[r2SCAN+U] Sr3TiTa2O9 [C2/m]: mean atoms-in-molecules (AIM) charge on Sr = 1.63 e, mean atoms-in-molecules (AIM) charge on Ti = 2.01 e, mean atoms-in-molecules (AIM) charge on Ta = 2.82 e, mean atoms-in-molecules (AIM) charge on O = -1.39 e
[r2SCAN+rVV10] In3SeBr7 [#156]: mean atoms-in-molecules (AIM) charge on In = 1.45 e, mean atoms-in-molecules (AIM) charge on Se = -0.69 e, mean atoms-in-molecules (AIM) charge on Br = -0.52 e
[r2SCAN+U] K4AgPu3O12 [C2/m]: mean atoms-in-molecules (AIM) charge on K = 0.87 e, mean atoms-in-molecules (AIM) charge on Ag = 0.81 e, mean atoms-in-molecules (AIM) charge on Pu = 2.70 e, mean atoms-in-molecules (AIM) charge on O = -1.03 e
[r2SCAN+U] AcCoAsO6 [C2]: mean atoms-in-molecules (AIM) charge on Co = 1.69 e, mean atoms-in-molecules (AIM) charge on Ac = 2.43 e, mean atoms-in-molecules (AIM) charge on As = 2.87 e, mean atoms-in-molecules (AIM) charge on O = -1.17 e
[r2SCAN+U] Ra2CuTeO6 [#12]: mean atoms-in-molecules (AIM) charge on Ra = 1.66 e, mean atoms-in-molecules (AIM) charge on Cu = 1.21 e, mean atoms-in-molecules (AIM) charge on Te = 3.35 e, mean atoms-in-molecules (AIM) charge on O = -1.31 e
[r2SCAN+rVV10] Au2HfTe3 [#11]: mean atoms-in-molecules (AIM) charge on Au = -0.44 e, mean atoms-in-molecules (AIM) charge on Hf = 1.81 e, mean atoms-in-molecules (AIM) charge on Te = -0.31 e
[DFT-r2SCAN] Ca2IrZn [#38]: mean atoms-in-molecules (AIM) charge on Ca = 1.33 e, mean atoms-in-molecules (AIM) charge on Ir = -2.01 e, mean atoms-in-molecules (AIM) charge on Zn = -0.66 e
[DFT-r2SCAN] GdPtSb [F-43m]: mean atoms-in-molecules (AIM) charge on Gd = 1.63 e, mean atoms-in-molecules (AIM) charge on Pt = -1.37 e, mean atoms-in-molecules (AIM) charge on Sb = -0.26 e